Computed values

When the reactant complex of the gas-phase reaction Hf(CH3)2Cp2 + Si(OH)2(OSiH3)2 → Hf(OSi(OH)(OSiH3)2)(CH3)Cp2 + CH4 (singlet; second reactant: a molecular model of a geminal silanol; surface modeled: silica) is calculated with PW6B95-D3(BJ)//ωB97X-D3(BJ) (remark: not checked against measurements), the enthalpy relative to the separated reactants at 298 K is -32.9 kJ mol⁻¹. We ran r2SCAN-D4//ωB97X-D3(BJ) on the initial complex formed by IrCl₃ and SiH₄ en route to Ir(SiH₃)Cl₂ and HCl via gas-phase silylation (spin multiplicity 3) (remark: not checked against measurements; strong spin-orbit coupling is left out) and found that its enthalpy relative to the separated reactants at 298 K is -125.8 kJ mol⁻¹. We ran ωB97M-V//ωB97X-D3(BJ) on the product complex of the gas-phase reaction Zr(N(CH3)2)4 + cyclo[NHSiH2NHSiH2] → Zr(cyclo[NSiH2NHSiH2])(N(CH3)2)3 + HN(CH3)2 (singlet; second reactant: a molecular model of a silazane ring of two Si; surface modeled: silicon nitride) (remark: not checked against measurements; a structure keeps a stray imaginary mode) and found that its enthalpy relative to the separated reactants at 298 K is -97.9 kJ mol⁻¹. We ran PW6B95-D3(BJ)//ωB97X-D3(BJ) on an intermediate species in the vapor-phase ligand exchange of IrF₆ with SiCl₄ producing IrClF₅ and SiCl₃F (quartet, whose only reacting bonds are the old Ir-F and the new Si-F) (remark: not checked against measurements; strong spin-orbit coupling is left out) and found that its enthalpy relative to the separated reactants at 298 K is 46.3 kJ mol⁻¹. We ran ωB97M-V//ωB97X-D3(BJ) on the product complex for the gas-phase ligand-exchange reaction WCl₅ + SiH(CH₃)₃ → WHCl₄ + SiCl(CH₃)₃ (calculated as a doublet) (remark: not checked against measurements; strong spin-orbit coupling is left out) and found that its enthalpy relative to the separated reactants at 298 K is -68.9 kJ mol⁻¹. We ran ωB97M-V//ωB97X-D3(BJ) on the product complex of the gas-phase reaction Hf(N(CH3)2)3Cp + C6H5OH → Hf(OC6H5)(N(CH3)2)2Cp + HN(CH3)2 (singlet; second reactant: a molecular model of a phenolic hydroxyl; surface modeled: an oxidised carbon mask, or a resist) (remark: not checked against measurements) and found that its enthalpy relative to the separated reactants at 298 K is -135.1 kJ mol⁻¹. We ran ωB97M-V//ωB97X-D3(BJ) on the product complex of the gas-phase protolysis Rh(CH2CHCH2)3 + HCl → Rh(CH2CHCH2)2Cl + CH3CHCH2 (singlet) (remark: not checked against measurements) and found that its enthalpy relative to the separated reactants at 298 K is -105.1 kJ mol⁻¹. When the pre-reactive complex for WF₆ + Si(NH₂)(OSiH₃)₃ → W(NHSi(OSiH₃)₃)F₅ + HF (gas phase) (singlet; second reactant: a molecular model of an amino group on oxide; surface modeled: silicon oxynitride) is calculated with ωB97M-V//ωB97X-D3(BJ) (remark: not checked against measurements), the enthalpy relative to the separated reactants at 298 K is -36.4 kJ mol⁻¹. When the reactant complex of the gas-phase oxidative addition Ir(EtCp) + CH3OH → IrH(CH3O)(EtCp) (spin multiplicity 3) is calculated with PW6B95-D3(BJ)//ωB97X-D3(BJ) (remark: not checked against measurements; strong spin-orbit coupling is left out), the enthalpy relative to the separated reactants at 298 K is -95.4 kJ mol⁻¹. We ran PW6B95-D3(BJ)//ωB97X-D3(BJ) on the pre-reaction complex of the gas-phase ligand exchange MoOCl₃ + AlI₃ → MoOCl₂I + AlClI₂ (calculated as a doublet) (remark: not checked against measurements) and found that its enthalpy relative to the separated reactants at 298 K is -106.5 kJ mol⁻¹. When the reactant complex for gas-phase oxidative addition of HCl to CoCl₂ to give CoHCl₃ (quartet PES) is calculated with PW6B95-D3(BJ)//ωB97X-D3(BJ) (remark: not checked against measurements), the enthalpy relative to the separated reactants at 298 K is -33.4 kJ mol⁻¹. We ran PW6B95-D3(BJ)//ωB97X-D3(BJ) on the product complex of the gas-phase ligand exchange Rh(CH2CHCH2)3 + SiH(CH3)3 → RhH(CH2CHCH2)2 + Si(CH2CHCH2)(CH3)3 (singlet) (remark: not checked against measurements) and found that its enthalpy relative to the separated reactants at 298 K is -17.3 kJ mol⁻¹. When the reactant complex of the gas-phase protolysis TiCl4 + HCOOH → Ti(HCOO)Cl3 + HCl (singlet) is calculated with r2SCAN-D4//ωB97X-D3(BJ) (remark: not checked against measurements), the enthalpy relative to the separated reactants at 298 K is -39.4 kJ mol⁻¹. When the gas-phase encounter complex of HfI₄ and Si(OSiH₃)₃ leading to HfI₃ and SiI(OSiH₃)₃ (doublet; second reactant: a molecular model of an E′ centre, which is a threefold Si with an unpaired electron; surface modeled: silica) is calculated with PBE0-D3(BJ)//ωB97X-D3(BJ) (remark: not checked against measurements; strong spin-orbit coupling is left out), the enthalpy relative to the separated reactants at 298 K is -83.6 kJ mol⁻¹. When the product complex of the gas-phase silylation Cu(hfac)(vtms) + SiH4 → Cu(SiH3)(vtms) + Hhfac (singlet; Hhfac: hexafluoroacetylacetone (enol), hfac: hexafluoroacetylacetonate, vtms: vinyltrimethylsilane, SiC5H12) is calculated with ωB97M-V//ωB97X-D3(BJ) (remark: not checked against measurements), the enthalpy relative to the separated reactants at 298 K is 109.9 kJ mol⁻¹. When the complex between the products WHCl₄ and SiCl(NH₂)₃ of the gas-phase reaction of WCl₅ with SiH(NH₂)₃ (doublet; second reactant: a molecular model of a hydride on nitride; surface modeled: silicon nitride) is calculated with ωB97M-V//ωB97X-D3(BJ) (remark: not checked against measurements; strong spin-orbit coupling is left out), the enthalpy relative to the separated reactants at 298 K is -136.0 kJ mol⁻¹. When the complex between the products MoClF₄ and HF of the gas-phase MoF₅ + HCl protolysis (calculated as a doublet) is calculated with PBE0-D3(BJ)//ωB97X-D3(BJ) (remark: not checked against measurements), the enthalpy relative to the separated reactants at 298 K is -27.6 kJ mol⁻¹. We ran r2SCAN-D4//ωB97X-D3(BJ) on the product complex for the gas-phase ligand-exchange reaction ScCl₃ + SiH₂I₂ → ScCl₂I + SiH₂ClI (singlet state) (remark: not checked against measurements) and found that its enthalpy relative to the separated reactants at 298 K is -68.5 kJ mol⁻¹. We ran ωB97M-V//ωB97X-D3(BJ) on an intermediate species in the vapor-phase ligand exchange of RuOF₄ with AlCl₃ producing RuOClF₃ and AlCl₂F (spin multiplicity 1, containing both the breaking and the forming bonds) (remark: not checked against measurements) and found that its enthalpy relative to the separated reactants at 298 K is -120.5 kJ mol⁻¹. When the pre-reaction complex of the gas-phase ligand exchange RhF₆ + Si₂H₆ → RhHF₅ + SiH₃SiH₂F (quartet PES) is calculated with ωB97M-V//ωB97X-D3(BJ) (remark: not checked against measurements), the enthalpy relative to the separated reactants at 298 K is -254.9 kJ mol⁻¹. We ran r2SCAN-D4//ωB97X-D3(BJ) on the reactant complex of the gas-phase protolysis MoCl5 + CH3OH → Mo(CH3O)Cl4 + HCl (doublet) (remark: not checked against measurements) and found that its enthalpy relative to the separated reactants at 298 K is -67.4 kJ mol⁻¹. When the product complex for the gas-phase ligand-exchange reaction TiBr₄ + AlI₃ → TiBr₃I + AlBrI₂ (singlet state) is calculated with ωB97M-V//ωB97X-D3(BJ) (remark: not checked against measurements), the enthalpy relative to the separated reactants at 298 K is -42.5 kJ mol⁻¹. We ran ωB97M-V//ωB97X-D3(BJ) on the gas-phase encounter complex of Al(CH₃)₃ and Si(NH₂)(OSiH₃)₃ leading to Al(CH₃)₂(NH₂) and Si(CH₃)(OSiH₃)₃ (singlet; second reactant: a molecular model of an amino group on oxide; surface modeled: silicon oxynitride) (remark: not checked against measurements) and found that its enthalpy relative to the separated reactants at 298 K is -89.2 kJ mol⁻¹. We ran PBE0-D3(BJ)//ωB97X-D3(BJ) on the pre-reaction complex of the gas-phase ligand exchange SiCl₄ + Al(C₂H₅)₃ → SiCl₃CH₂CH₃ + Al(C₂H₅)₂Cl (singlet state) (remark: not checked against measurements) and found that its enthalpy relative to the separated reactants at 298 K is -22.0 kJ mol⁻¹. We ran PBE0-D3(BJ)//ωB97X-D3(BJ) on the reactant complex of the gas-phase ligand exchange Cu(dmap)2 + SiH2Cl2 → Cu(dmap)Cl + SiH2ClOCH(CH2N(CH3)2)(CH3) (doublet; dmap: 1-dimethylamino-2-propoxide) (remark: not checked against measurements) and found that its enthalpy relative to the separated reactants at 298 K is -67.1 kJ mol⁻¹. When an intermediate species in the vapor-phase ligand exchange of ScBr₃ with AlCl₃ producing ScBr₂Cl and AlBrCl₂ (spin multiplicity 1, containing both the breaking and the forming bonds) is calculated with PBE0-D3(BJ)//ωB97X-D3(BJ) (remark: not checked against measurements), the enthalpy relative to the separated reactants at 298 K is -161.7 kJ mol⁻¹. When the MoCl₄···SiH₃N(CH₃)₂ reactant complex on the gas-phase ligand-exchange pathway to Mo(N(CH₃)₂)Cl₃ + SiH₃Cl (spin multiplicity 3) is calculated with PBE0-D3(BJ)//ωB97X-D3(BJ) (remark: not checked against measurements), the enthalpy relative to the separated reactants at 298 K is -82.5 kJ mol⁻¹. We ran r2SCAN-D4//ωB97X-D3(BJ) on the reactant complex of the gas-phase oxidative addition Ir(acac)(CO) + HI → IrH(acac)I(CO) (singlet; acac: acetylacetonate) (remark: not checked against measurements) and found that its enthalpy relative to the separated reactants at 298 K is -125.1 kJ mol⁻¹. We ran ωB97M-V//ωB97X-D3(BJ) on the reactant complex of the gas-phase ligand exchange SiH2Cl2 + AlH3 → SiH3Cl + AlH2Cl (singlet) (remark: not checked against measurements) and found that its enthalpy relative to the separated reactants at 298 K is -32.3 kJ mol⁻¹. We ran PBE0-D3(BJ)//ωB97X-D3(BJ) on the reactant complex of the gas-phase oxidative addition Ru(CH3)Cp(CO) + HCl → RuH(CH3)CpCl(CO) (singlet) (remark: not checked against measurements) and found that its enthalpy relative to the separated reactants at 298 K is -49.7 kJ mol⁻¹. When the entrance complex for the Ir(CO)₄ + CH₄ abstraction channel of the gas-phase IrH(CO)₄ + CH₃ reaction (calculated as a doublet) is calculated with PBE0-D3(BJ)//ωB97X-D3(BJ) (remark: not checked against measurements; strong spin-orbit coupling is left out), the enthalpy relative to the separated reactants at 298 K is -1.2 kJ mol⁻¹. We ran ωB97M-V//ωB97X-D3(BJ) on an intermediate species in the vapor-phase ligand exchange of NbBr₅ with BH₃ producing NbHBr₄ and BH₂Br (spin multiplicity 1, containing both the breaking and the forming bonds) (remark: not checked against measurements) and found that its enthalpy relative to the separated reactants at 298 K is -75.1 kJ mol⁻¹.